Calculated properties

gallium niobate (Cmcm, orthorhombic)
functional: r2SCAN+D3(BJ)
static εr: 10